First-principles data

Calculations on NaScGe2O6 in C2/c with PBEsol yield a ΔH_f of -2.28 eV/atom.

With SevenNet-l3i5 (machine-learned potential), we obtain for barium calcium uranium oxide (Ba2CaUO6) in P21/c a ΔH_f of -3.14 eV/atom. Measurements on Ba2CaUO6 (perovskite type) find a formation enthalpy of -3295.8 kJ/mol, or -3.4159 eV/atom (298.15 K, solution calorimetry).

With rev-vdW-DF2, we obtain for CsRbAg6Te4 in C2/m a ΔH_f of -0.30 eV/atom.

With SCAN, we obtain for Cd2SiGeO6 in R3 (remark: doubtful: it includes the strain energy of another functional's geometry) a ΔH_f of -1.95 eV/atom.

Calculations on Co2Ag3Cu intermetallic in P3m1 with BEEF-vdW (remark: doubtful: it includes the strain energy of another functional's geometry) yield a ΔH_f of 0.37 eV/atom.

With PBEsol, we obtain for V4MnAl intermetallic in P4/mmm a ΔH_f of -0.12 eV/atom.

With HSE06+D3(BJ), we obtain for magnesium vanadium iodide (Mg2VI6) in C2/m (remark: doubtful: it includes the strain energy of another functional's geometry) a ΔH_f of -1.48 eV/atom.

With PBEsol, we obtain for SrAg5In in I-4m2 a ΔH_f of -0.20 eV/atom.

With PET-OMat-S (machine-learned potential), we obtain for LaFe2Si in R-3m a ΔH_f of -0.36 eV/atom.

With HSE06, we obtain for HfV2MoO10 in Pmn21 a ΔH_f of -2.53 eV/atom.

With MACE-MPA-0 (machine-learned potential), we obtain for Rb8SiGeO8 in P1 a ΔH_f of -1.89 eV/atom.

Calculations on Ca3Zn2Ga in P4/mmm with r2SCAN yield a ΔH_f of -0.32 eV/atom.

With SCAN+rVV10, we obtain for cadmium mercury zinc selenide (CdHg2Zn2Se5) in Imm2 (remark: doubtful: it includes the strain energy of another functional's geometry) a ΔH_f of -0.49 eV/atom.

Calculations on HfTaMnAu9 in I4/mmm with PBEsol yield a ΔH_f of 0.01 eV/atom.

With r2SCAN, we obtain for potassium tetrafluorozincate (K2ZnF4) in I4/mmm a ΔH_f of -2.87 eV/atom.

Calculations on PbCdSn2TeSe3 in Pmmm with MS-PBEl yield a ΔH_f of -0.36 eV/atom.

With HSE06, we obtain for MgFeIr2 intermetallic in Fm-3m (remark: doubtful: it includes the strain energy of another functional's geometry) a ΔH_f of -0.42 eV/atom.

Calculations on titanium vanadium carbide (Ti7VC4) in R3m with LDA (remark: doubtful: it includes the strain energy of another functional's geometry) yield a ΔH_f of -0.65 eV/atom.

With SevenNet-l3i5 (machine-learned potential), we obtain for Hf2MnB2 in P4/mbm a ΔH_f of -0.63 eV/atom.

With r2SCAN, we obtain for Rb2Ga2Se3S in P1 a ΔH_f of -1.14 eV/atom.

With PET-MAD-S 1.6+D3(BJ) (machine-learned potential), we obtain for Bi2PoSe2 in R3m a ΔH_f of -0.36 eV/atom.

Calculations on Pt2PTe3 in P-3m1 with r2SCAN yield a ΔH_f of -0.33 eV/atom.

With LDA, we obtain for Zr2Pd2Cu2GaAl in P-4m2 (remark: doubtful: it includes the strain energy of another functional's geometry) a ΔH_f of -0.59 eV/atom.

With r2SCAN, we obtain for TaCo5 intermetallic in Cmmm a ΔH_f of -0.03 eV/atom.